Computed values

ordered Ba0.5Sr0.5CuP (P-3m1, no. 164)
functional: DFT (r2SCAN)
bulk modulus B: 68 GPa

C12H10Cl2N2 (P-1)
functional: r2SCAN+rVV10
C 2p orbital occupancy per atom: 2.8
C 2p-band center vs. VBM (occupied states): -5.02 eV
H 1s orbital occupancy per atom: 0.7
H 1s-band center vs. VBM (occupied states): -5.11 eV
N 2p orbital occupancy per atom: 3.5
N 2p-band center vs. VBM (occupied states): -3.47 eV

silver chromium fluoride Ag6CrF12 (R-3, no. 148)
functional: DFT (r2SCAN)
mean atomic volume: 14.3 Å3/atom

Ba2Mn2NpN6 (R-3m)
functional: DFT (r2SCAN)
ΔEf: -0.91 eV/atom